tetragonal magnesium chromite (I4_1/amd), Ni at the Cr position, 1/8 substitution | revTPSS (remark: doubtful: the moment doesn't fit the electron count, so bands are partly filled on this k-mesh) | total magnetic moment per cell: 1.422 μB | largest local magnetic moment (spin contribution): 2.725 μB
scheelite zirconium germanate, Ni at the Ge position, 1/4 substitution | r2SCAN meta-GGA | total magnetic moment per cell: 4 μB | largest local magnetic moment (spin contribution): 2.090 μB
Ag2WSe4, Ta substituting for W in a sheet, 1 in 4 | N12-SX (remark: doubtful) | total magnetic moment per cell: 0.999 μB
Ba3Hf2MnO9 (P-3m1), neutral O vacancy (next to 1 Hf and 1 Mn), 30-atom cell | r2SCAN+rVV10 | total magnetic moment per cell: 8 μB | largest local magnetic moment (spin contribution): 3.368 μB